Sn_6 on clean TiN(100) (non-reacted adsorption configuration) was studied in r2SCAN+rVV10 (remark: this method missed its lab check; a larger cell may hold a lower, longer shape), where its energy of the heaped or upright form less the flat-lying form equals -0.20 eV. Within rev-vdW-DF2, an adsorbed W cluster of 4 atoms on alpha-cristobalite SiO2 (101) having 4.9 NH2 sites per nm² (non-reacted adsorption configuration) (remark: the same calculation in r2SCAN+rVV10 missed its lab check; may include a change of the surface itself; rests on an intact structure that is metastable against reacting with the surface; the surface is metastable, as it has a lower form; the flat form isn't level) is found to have an energy of the heaped or upright form less the flat-lying form of 0.32 eV.